Computed values

RPBE ΔSCF on r²SCAN+rVV10 geometries gives a C atom (in C2H5N; bonded to 2 H and N, and to 2 W of the surface) of the adsorbed product of the step NMe2* → MeN=CH2* + H* (earlier: NMe2 is adsorbed alone) on bare W(110) (coverage 0.88 per nm²) (remark: not checked against measurements; the product may have lower forms) a core-level C 1s binding-energy shift (relative to C bonded to 3 H and N in gaseous HNMe2, after adding the adsorbate-free surface's work function) of -1.51 eV.
r2SCAN gives an O atom (bonded to 2 In and 1 Zn; 3.21 Å from the defect) at an O vacancy with one H 2.2 Å away (charge -1; as H on metal; the missing O was bonded to 3 In and 1 Ga; the metals nearest to the vacant site are Ga at 1.6 Å, In at 2.2 Å, In at 2.5 Å, In at 2.5 Å and Ga at 3.4 Å) in amorphous indium gallium zinc oxide with an atomic ratio of In:Ga:Zn = 2:1:2 (remark: not checked against measurements; a learned potential made the glass; it may ionize in a larger cell; metals trap two of the electrons, and in HSE06 such forms are almost never as stable as charge +1; without the cell's charged background, about 0.2 eV higher per unit of positive charge; with the core hole its sign may differ) an initial-state O 1s binding-energy shift (relative to its element's mean in the defect-free film) of -0.25 eV and an initial-state O 1s binding-energy shift (relative to the same atom without the defect) of 0.13 eV.
PBEsol predicts that the band of the O-H stretch of hydrogen-bonded OH bonded to Si (one mode per cell) at the reacting site after the step O-H* + Hf(MeCp)2Me(OMe) → O-Hf(MeCp)Me(OMe)* + MeCpH on (101)-oriented alpha-cristobalite SiO<sub>2</sub> with 4.9 Q3 Si-OH surface sites per nm² (cell covering 1.6 square nanometres) (remark: not checked against measurements; the product may have lower forms) has an infrared intensity (per cell, field normal to the surface) of 380 km/mol.
r2SCAN predicts that a defect pair of an Al dopant on a Si site and a F dopant on an O site in zircon-type ZrSiO<sub>4</sub> (net charge 0 e) (remark: such values missed their lab check) has an initial-state O 1s binding-energy shift from the perfect crystal (one atom 2.0 Å from the defect's centre) of -0.41 eV, an initial-state O 1s binding-energy shift from the perfect crystal (mean over 2 atoms 2.2 Å from the defect's centre) of -0.62 eV, an initial-state O 1s binding-energy shift from the perfect crystal (mean over 2 atoms 3.0 Å from the defect's centre) of 0.06 eV, an initial-state O 1s binding-energy shift from the perfect crystal (mean over 2 atoms 3.1 Å from the defect's centre) of 0.09 eV, an initial-state O 1s binding-energy shift from the perfect crystal (one atom 3.3 Å from the defect's centre) of 0.03 eV and an initial-state O 1s binding-energy shift from the perfect crystal (mean over 2 atoms 3.7 Å from the defect's centre) of 0.07 eV.
ωB97X-D3(BJ) gives the reactant complex of the gas-phase abstraction WF6 + GeH3 → WF5 + GeH3F (doublet) an entropy at 298 K and 1 bar relative to the separated reactants of -84.0 J/(mol K), a total Hirshfeld charge on the first reactant's atoms of 0.02 e and a net spin population on the first reactant's atoms of 0.01.
RPBE ΔSCF on r²SCAN+rVV10 geometries gives an N atom (in a molecule with no bond to the surface; bonded to 2 C and Hf; one of 3 alike) of intact adsorbed HfCp(NMe2)3 on Ru(0001) slab with H adatoms in threefold fcc sites at full monolayer coverage (θ = 0.99 nm⁻²) (remark: not checked against measurements; at best metastable, as a reacted form is lower) a core-level N 1s binding-energy shift (relative to N bonded to 2 C and Hf in gaseous HfCp(NMe2)3, a mean over 3 such atoms, after adding the adsorbate-free surface's work function) of -0.68 eV.
r²SCAN+rVV10 predicts that the Pt(111)/Pca2_1-Hf<sub>0.5</sub>Zr<sub>0.5</sub>O<sub>2</sub>(111)/Pt(111) junction in short circuit (6 cation planes thick, ordered alloy, fcc Pt strained to fit the film, abrupt single-domain model, polarization counted from cubic fluorite, with Y in place of all the outermost cations and 1/2 O removed for each outermost cation at its top interface, polarized away from the top interface) (remark: the same calculation in HSE06 missed its lab check) has an electron barrier (interface that the polarization points away from) of 3.38 eV, an electron barrier (interface that the polarization points toward) of 2.42 eV, a hole barrier (interface that the polarization points away from) of 1.19 eV and a hole barrier (interface that the polarization points toward) of 2.15 eV.
DD-PBE0 on HSE06 geometries predicts that F on O's site next to Sr on Zr's site in monoclinic ZrO2 [P21/c] (charge 0, spin 1/2, on the O site with 3 Zr at a mean 2.09 Å, about C1 symmetry, nucleus: Zr with 7 O at 2.04 to 2.31 Å, 3.94 Å from the atom with the most spin) (remark: this charge is never the stable one; the sign means little, as η is near 1) has a quadrupole coupling eQVzz/h of ⁹¹Zr of -22.0 MHz.
LAK on r²SCAN geometries gives Zn<sub>2</sub>SnO<sub>4</sub> (P<sub>4122</sub>):Al_Zn 6.25%, 1.5×10²¹ cm⁻³ (ordered array of neutral impurities, 6 nearest-neighbor O, pure host's r2SCAN lattice, local symmetry 2, spin-orbit coupling neglected) (remark: not checked against measurements) a band velocity relative to the undoped band's (corrected for the array's band folding, at the Fermi surface) of 0.98, a spectral weight kept by the unfolded band (at the Fermi surface) of 99 %, a share of the band on Al (at the Fermi surface) of 0.6 % and a share of the band on the replaced atom before doping (at the Fermi surface) of 1.1 %.
HSE06 on r²SCAN geometries predicts that an O atom (of a hydroxyl; neighbours Zn at 2.00 Å (which has 4 O), Zn at 2.03 Å (3 O), Zn at 2.05 Å (4 O); H at 0.998 Å; 1.0 Å from the defect) at interstitial H (charge -1; as a hydroxyl; nearest metals Zn at 2.4 Å, Zn at 2.4 Å, Zn at 2.4 Å, Zn at 2.7 Å and Ga at 2.9 Å) in gallium zinc oxide (amorphous, 1 Ga per 2 Zn) (remark: such values missed their lab check; a learned potential made the glass; it may ionize in a larger cell; metals trap two of the electrons, and in HSE06 such forms are almost never as stable as charge +1; includes a lasting rearrangement of the glass) has a quadrupole coupling C_Q of ¹⁷O of -4.74 MHz and a field-gradient asymmetry η of 0.64.
transition-state theory on r²SCAN+rVV10 predicts that the reaction Si-Si + CH3OH → Si-OCH3 + H-Si of one molecule with one Si-Si bond in amorphous H<sub>12</sub>Si<sub>108</sub> (a-Si:H, 10 at.% H) (one scissile bond of 2.47 Å, chosen for a low-energy TS, Si under attack linked to 4 Si, leaving-group Si linked to 4 Si at 102°, 104° and 135° to the scissile bond) (remark: not checked against measurements; a learned potential made the glass; other bonds change too; some cells of the glass have a lower form; the highest of 3 saddles; no tunnelling or back reaction) has a log10 of the rate per bond in s⁻¹ (in equilibrium with the gas at 1 bar, 400 °C) of 0.8 and a log10 of the rate per bond in s⁻¹ (in equilibrium with the gas at 1 bar, 900 °C) of 2.4.
HSE06 on r²SCAN geometries gives an O atom (bonded to 2 In and 1 Ga; to 3 In and 1 Ga without the defect; 2.77 Å from the defect) at interstitial H (charge -1; as a hydroxyl; nearest metals Ga at 2.3 Å, Ga at 2.6 Å, In at 2.6 Å, In at 2.9 Å and Ga at 3.1 Å) in amorphous In-Ga oxide (In:Ga = 1:1) (remark: such values missed their lab check; a learned potential made the glass; metals trap two of the electrons, and in HSE06 such forms are almost never as stable as charge +1; includes a lasting rearrangement of the glass) a quadrupole coupling C_Q of ¹⁷O of 4.06 MHz.